Relaxed structures from a DFT study of these cases:
- interstitial P in RuAl (Pm-3m)
- P on Ru's site in RuAl (Pm-3m)
- P on Al's site in RuAl (Pm-3m)
- P on Al's site near Al on Ru's site in RuAl (Pm-3m)

They can include metastable forms and reference structures, such as a clean host or a free molecule. Learned potentials proposed many of the starting structures, and made any amorphous part.

A periodic cell (Al108PRu107), relaxed in r2SCAN:
216
Lattice="8.9509 8.9509 8.9509 -8.9509 8.9509 -8.9509 -8.9509 -8.9509 8.9509" pbc="T T T"
Al -7.391 7.391 -7.314
Al -10.442 4.466 -4.467
Al -7.463 4.472 -4.472
Al -4.474 4.474 -4.474
Al -7.464 7.464 -4.483
Al -4.472 7.463 -4.472
Al -4.466 10.442 -4.467
Ru -8.951 2.98 -2.98
Ru -5.969 2.981 -2.981
Ru -8.952 5.969 -2.984
Ru -5.97 5.97 -2.985
Ru -2.981 5.969 -2.981
Ru -5.969 8.952 -2.984
Ru -2.98 8.951 -2.98
Al -1.565 1.565 -1.567
Al -10.445 1.488 -1.489
Al -4.467 1.488 -1.487
Al -10.445 4.474 -1.492
Al -7.459 4.478 -1.494
Al -4.481 4.481 -1.49
Al -1.488 4.467 -1.487
Al -10.437 7.462 -1.492
Al -7.463 7.463 -1.493
Al -4.478 7.459 -1.494
Al -7.462 10.437 -1.492
Al -4.474 10.445 -1.492
Al -1.488 10.445 -1.489
Ru -11.946 0.005 0.005
Ru -8.954 0 0
Ru -5.963 0 0
Ru -2.894 0.008 0.008
Ru -0.008 2.894 0.008
Ru -14.909 2.984 0.006
Ru -11.939 2.975 -0.002
Ru -8.95 2.986 -0.001
Ru -5.971 2.982 -0.001
Ru -2.991 2.991 0
Ru -8.951 5.964 0.001
Ru -5.97 5.97 0
Ru -2.982 5.971 -0.001
Ru 0 5.963 0
Ru -5.964 8.951 0.001
Ru -2.986 8.95 -0.001
Ru 0 8.954 0
Ru -2.975 11.939 -0.002
Ru -0.005 11.946 0.005
Ru -2.984 14.909 0.006
Al -10.445 -1.489 1.488
Al -4.467 -1.487 1.488
Al -13.448 1.477 1.477
Al -10.442 1.491 1.491
Al -7.459 1.487 1.487
Al -4.47 1.489 1.489
Al -10.447 4.472 1.49
Al -7.459 4.477 1.494
Al -4.479 4.479 1.486
Al -1.489 4.47 1.489
Al 1.487 4.467 1.488
Al -7.461 7.461 1.495
Al -4.477 7.459 1.494
Al -1.487 7.459 1.487
Al -4.472 10.447 1.49
Al -1.491 10.442 1.491
Al 1.489 10.445 1.488
Al -1.477 13.448 1.477
Al -1.565 -1.567 1.565
Al -1.568 1.568 1.568
Al 1.567 1.565 1.565
Ru -0.008 0.008 2.894
Ru -8.951 -2.98 2.98
Ru -5.969 -2.981 2.981
Ru -14.909 0.006 2.984
Ru -11.939 -0.002 2.975
Ru -8.95 -0.001 2.986
Ru -5.971 -0.001 2.982
Ru -2.991 0 2.991
Ru -14.893 3.005 3.005
Ru -11.934 2.981 2.981
Ru -8.951 2.981 2.981
Ru -5.971 2.982 2.982
Ru -3.007 3.007 3.007
Ru 0 2.991 2.991
Ru -11.926 5.972 2.988
Ru -8.957 5.965 2.985
Ru -5.962 5.962 2.986
Ru -2.982 5.971 2.982
Ru 0.001 5.971 2.982
Ru 2.981 5.969 2.981
Ru -5.965 8.957 2.985
Ru -2.981 8.951 2.981
Ru 0.001 8.95 2.986
Ru 2.98 8.951 2.98
Ru -5.972 11.926 2.988
Ru -2.981 11.934 2.981
Ru 0.002 11.939 2.975
Ru -3.005 14.893 3.005
Ru -0.006 14.909 2.984
Al -7.462 7.462 4.413
Al -10.442 -4.467 4.466
Al -7.463 -4.472 4.472
Al -4.474 -4.474 4.474
Al -10.445 -1.492 4.474
Al -7.459 -1.494 4.478
Al -4.481 -1.49 4.481
Al -1.488 -1.487 4.467
Al -10.447 1.49 4.472
Al -7.459 1.494 4.477
Al -4.479 1.486 4.479
Al -1.489 1.489 4.47
Al 1.487 1.488 4.467
Al -10.428 4.477 4.477
Al -7.465 4.476 4.476
Al -4.475 4.475 4.475
Al -1.486 4.479 4.479
Al 1.49 4.481 4.481
Al 4.474 4.474 4.474
Al -10.42 7.466 4.504
Al -4.476 7.465 4.476
Al -1.494 7.459 4.477
Al 1.494 7.459 4.478
Al 4.472 7.463 4.472
Al -7.466 10.42 4.504
Al -4.477 10.428 4.477
Al -1.49 10.447 4.472
Al 1.492 10.445 4.474
Al 4.467 10.442 4.466
Ru -11.951 5.938 5.938
Ru -5.938 11.951 5.938
Ru -8.952 -2.984 5.969
Ru -5.97 -2.985 5.97
Ru -2.981 -2.981 5.969
Ru -8.951 0.001 5.964
Ru -5.97 0 5.97
Ru -2.982 -0.001 5.971
Ru 0 0 5.963
Ru -11.926 2.988 5.972
Ru -8.957 2.985 5.965
Ru -5.962 2.986 5.962
Ru -2.982 2.982 5.971
Ru 0.001 2.982 5.971
Ru 2.981 2.981 5.969
Ru -8.892 6.011 6.011
Ru -5.98 5.98 5.98
Ru -2.986 5.962 5.962
Ru 0 5.97 5.97
Ru 2.985 5.97 5.97
Ru -6.011 8.892 6.011
Ru -2.985 8.957 5.965
Ru -0.001 8.951 5.964
Ru 2.984 8.952 5.969
Ru -2.988 11.926 5.972
Ru -8.884 8.884 6.182
P -7.32 7.32 7.32
Al -7.391 -7.314 7.391
Al 7.314 7.391 7.391
Al -7.464 -4.483 7.464
Al -4.472 -4.472 7.463
Al -10.437 -1.492 7.462
Al -7.463 -1.493 7.463
Al -4.478 -1.494 7.459
Al -7.461 1.495 7.461
Al -4.477 1.494 7.459
Al -1.487 1.487 7.459
Al -7.462 4.413 7.462
Al -10.42 4.504 7.466
Al -4.476 4.476 7.465
Al -1.494 4.477 7.459
Al 1.494 4.478 7.459
Al 4.472 4.472 7.463
Al -4.413 7.462 7.462
Al -1.495 7.461 7.461
Al 1.493 7.463 7.463
Al 4.483 7.464 7.464
Al -4.504 10.42 7.466
Al 1.492 10.437 7.462
Ru -6.011 6.011 8.892
Ru -8.884 6.182 8.884
Al -8.935 8.935 8.935
Ru -6.182 8.884 8.884
Ru -5.969 -2.984 8.952
Ru -2.98 -2.98 8.951
Ru -5.964 0.001 8.951
Ru -2.986 -0.001 8.95
Ru 0 0 8.954
Ru -5.965 2.985 8.957
Ru -2.981 2.981 8.951
Ru 0.001 2.986 8.95
Ru 2.98 2.98 8.951
Ru -2.985 5.965 8.957
Ru -0.001 5.964 8.951
Ru 2.984 5.969 8.952
Al -4.466 -4.467 10.442
Al -7.462 -1.492 10.437
Al -4.474 -1.492 10.445
Al -1.488 -1.489 10.445
Al -4.472 1.49 10.447
Al -1.491 1.491 10.442
Al 1.489 1.488 10.445
Al -7.466 4.504 10.42
Al -4.477 4.477 10.428
Al -1.49 4.472 10.447
Al 1.492 4.474 10.445
Al 4.467 4.466 10.442
Al -4.504 7.466 10.42
Al 1.492 7.462 10.437
Ru -2.975 -0.002 11.939
Ru -0.005 0.005 11.946
Ru -5.972 2.988 11.926
Ru -2.981 2.981 11.934
Ru 0.002 2.975 11.939
Ru -2.988 5.972 11.926
Ru -5.938 5.938 11.951
Al -1.477 1.477 13.448
Ru -2.984 0.006 14.909
Ru -3.005 3.005 14.893
Ru -0.006 2.984 14.909
